{"compound": "B1 uranium antimonide", "method": "PBEsol+SOC", "magnetic moment [Bohr magnetons per atom]": 1.08}
{"compound": "FeAlSn", "space_group": "I4mm, no. 107", "method": "PBEsol", "cell parameter a [Å]": 3.277, "c lattice constant [Å]": 8.511, "density ρ [g/cm^3]": 7.324, "mean nearest-neighbour distance [Å]": 2.604}
{"compound": "La4In5O13", "space_group": "Pbam, no. 55", "method": "SevenNet-0 (machine-learned potential)", "V/N [Å^3/atom]": 14.6}
{"compound": "C22H10Cl4N2", "space_group": "P-1, no. 2", "system": "pressure: 2 GPa", "method": "PBEsol+D3(BJ)", "computed E_g (direct) [eV]": 1.389}
{"compound": "Hf3SSe2Te3", "space_group": "P3m1, no. 156", "system": "biaxially strained by -0.8% in the (0001) plane", "method": "LDA", "density of states within about 0.2 eV of the Fermi energy [states/eV per atom]": 0.242}
{"compound": "C22H14N2", "space_group": "P21/c, no. 14", "system": "pressure: 3 GPa", "method": "PET-MAD-S 1.6+D3(BJ) (machine-learned potential)", "remark": "without LO-TO splitting", "ω_max(Γ) [cm-1]": 3558}
{"compound": "Ir2AgCuAl2", "space_group": "P4mm", "method": "PET-OMat-S (machine-learned potential)", "Hill-averaged shear modulus G_H [GPa]": 56.65, "isotropic Young's modulus in the Voigt–Reuss–Hill (VRH) scheme [GPa]": 151.3, "elastic stiffness c11 [GPa]": 236.0, "elastic stiffness c12 [GPa]": 117.4, "elastic stiffness c13 [GPa]": 135.1, "elastic stiffness c33 [GPa]": 157.7}
{"compound": "Hf3Si3N8", "space_group": "R3, no. 146", "method": "PET-OMat-S (machine-learned potential)", "B_0 [GPa]": 162}